{"compound": "CdBe4S2Se3", "space_group": "Imm2", "method": "PBEsol", "volume [Å³ per atom]": 17.6}
{"compound": "GaAlPBi", "space_group": "P4̄m2", "method": "r2SCAN+D3(BJ)", "remark": "doubtful: the gap is so narrow that the bands may be crossed or inverted", "calculated smallest direct gap [eV]": 0.127}
{"compound": "ZrPdSi", "space_group": "P6̄2m", "method": "MACE-MPA-0 (machine-learned potential)", "lowest optical phonon at the zone centre (negative if imaginary) [cm⁻¹]": 102.3}
{"compound": "Pt₂CuSi", "space_group": "P4/mmm", "method": "MACE-MPA-0 (machine-learned potential)", "shear modulus (Hill average) [GPa]": 25.88, "Young's modulus (Hill average) [GPa]": 73.96, "elastic constant C11 [GPa]": 195.3, "elastic constant C12 [GPa]": 147.1, "elastic constant C13 [GPa]": 163.3, "elastic constant C33 [GPa]": 250.9}
{"compound": "Ni₄TiGe₃", "space_group": "Im3̄m", "method": "HSE06", "calculated band gap [eV]": 0.00}
{"compound": "Na₃AgTe", "space_group": "P6₃/m", "method": "revTPSS", "remark": "doubtful: it includes the strain energy of another functional's geometry", "formation energy [eV per atom]": -0.43}
{"compound": "HfTi₃Si₂C₆", "space_group": "P3m1", "system": "(0001) plane strained biaxially by +1.5%, remaining dimensions unchanged", "method": "r2SCAN", "mean distance to the nearest neighbour [Å]": 1.989, "shortest distance from Hf to its first shell of neighbours [Å]": 2.108, "longest distance from Hf to its first shell of neighbours [Å]": 2.220}
{"compound": "K₂MgCl₂I₂", "space_group": "I4/mmm", "method": "HSE06", "formation energy [eV per atom]": -1.81}
{"compound": "Sr₂NbO₄", "space_group": "I4/mmm", "system": "uniaxially strained by +1% along [110]", "method": "OFR2", "volume [Å³ per atom]": 14.5}
{"compound": "CsPSSe₂", "space_group": "Immm", "system": "+1.6% axial strain along [100] at fixed cross-section", "method": "r2SCAN", "energy relative to the unstrained cell [meV/atom]": 0.664, "uniaxial stress, positive in tension [GPa]": 0.363}
{"compound": "InGaS₂Se", "space_group": "Cm", "system": "+1.5% (001) biaxial strain", "method": "PBEsol", "energy relative to the unstrained cell [meV/atom]": 2.020, "mean in-plane stress, positive in tension [GPa]": 0.871}
{"compound": "GaAl3PSb3", "space_group": "Pm", "method": "r2SCAN", "mean distance from the Sb site to its 4 nearest neighbours [Å]": 2.653}
{"compound": "AlZn", "space_group": "I4₁/amd", "method": "r2SCAN", "resistivity times mean free path, ρλ (in the basal plane) [10⁻¹⁶ Ω m²]": 5.924, "resistivity times mean free path, ρλ (along c) [10⁻¹⁶ Ω m²]": 6.700}
{"compound": "InAg₂Bi", "space_group": "Pm", "system": "at p = 8 GPa", "method": "PET-OMat-S (machine-learned potential)", "remark": "doubtful: it relaxed to a cell whose proportions differ from the given one's by over 8%; without LO-TO splitting", "highest zone-center phonon frequency [cm⁻¹]": 165}
{"compound": "Y₃SnAs₄", "space_group": "Pm3̄m", "method": "PET-OMAD-S (machine-learned potential)", "bulk modulus [GPa]": 75}
{"compound": "RbPbIrH₆", "space_group": "P3m1", "method": "PET-OMat-S (machine-learned potential)", "volume [Å³ per atom]": 15.7}